Calculated properties

compound; symmetry; functional; remark; energy of mixing from MgScCu2 and InScCu2 in the Fm-3m structure [meV/atom]
Mg2InSc3Cu6; Immm, no. 71; optB88-vdW; doubtful: it includes the strain energy of another functional's geometry; -1.463
MgIn2Sc3Cu6; Immm, no. 71; optB88-vdW; doubtful: it includes the strain energy of another functional's geometry; -0.020